First-principles data

Crystal & Symmetry & Case & Functional & Result & experiment \\
\hline
Ag2O2Pd & Immm & - & HSE06+D3 & theoretical minimum direct band gap 2.33 eV; theoretical density 8.92 g/cm^3; formation energy with respect to competing phases 31 meV per atom & - \\
Al4Na2O7 & P-3 & - & DFT-PBEsol & formation energy per atom -2.75 eV per atom & - \\
Al11Cu5Li16 & F-43m & - & DFT-r2SCAN & theoretical density 2.58 g/cm^3; formation energy with respect to competing phases 46 meV per atom; cohesive energy Ec 2.80 eV per atom; electronic DOS g(EF) 0.23 per eV per atom & - \\
CdGeP2 & Pna2_1 & - & DFT-r2SCAN & total magnetic moment per atom 0.00 μ_B/atom & - \\
popovite (As2Cu5O10) & - & - & HSE06, on the structure from r²SCAN+U & high-frequency dielectric constant 3.91 & - \\
Li3(O2)F & R-3m & - & BSE on r²SCAN & O K-edge linear dichroism 17.16 Mb; E_CBM − E_peak for the first O K-edge XANES peak (BSE) 6.1 eV & - \\
2H-MoTe2 & - & - & HSE06, on the structure from r²SCAN+rVV10 & electronic contribution to the relative permittivity at the HSE06 level 14.88 & electronic permittivity 20.3 (2H, in the basal plane, infrared reflectivity) \\
As4O9Pb3 & R3m & temperature: 300 & Boltzmann equation in r²SCAN & lattice thermal conductivity (κxx + κyy + κzz)/3 at 300 K in r2SCAN 1.25 W/m·K; minimum principal component of κph(300 K) from the BTE at the r²SCAN level 1.12 W/m·K; anisotropy factor κ_lat(max)/κ_lat(min) at T = 300 K from the BTE with the r2SCAN meta-GGA 1.17; mean ratio of phonon line width to phonon frequency at 300 K (DFT-BTE, r2SCAN) 3.72 %; off-diagonal fraction κOD/κL at 300 K (BTE, r2SCAN) 15.21 % & - \\
Ag2HgS3SiTe & Cm & - & an optimally tuned hybrid with spin-orbit coupling & theoretical bandgap 1.38 eV & - \\
MoS3Se3SnTa2 & P6_3 & - & DFT-HSE06 & theoretical minimum direct band gap 1.22 eV & - \\
Cu2Ge2Te3 & R-3m & - & DFT-r2SCAN & average volume per atom 23.4 Å3/atom & - \\
ordered Zr0.5Ti0.5RuTe & P-4m2 & temperature: 300 & Boltzmann equation in PET-MAD, on a structure that the potential relaxed and DFT didn't & off-diagonal fraction κOD/κL at 300 K (phonon Boltzmann transport, MLFF) 1.00 %; fractional four-phonon scattering rate Γ4/Γ_tot of heat-carrying phonons at 300 K from the Boltzmann transport equation (BTE) using an ML interatomic potential 4.0 %; MLIP-BTE mean free path Λ50 at 50% thermal conductivity accumulation at 300 K 39.4 nm; lattice thermal conductivity κa at 300 K (Boltzmann transport, ML potential) 11.89 W/m·K; lattice thermal conductivity along the b axis at 300 K from the Boltzmann transport equation with a machine-learning potential 11.89 W/m·K; lattice thermal conductivity along the c axis at 300 K (BTE, MLIP) 9.53 W/m·K & - \\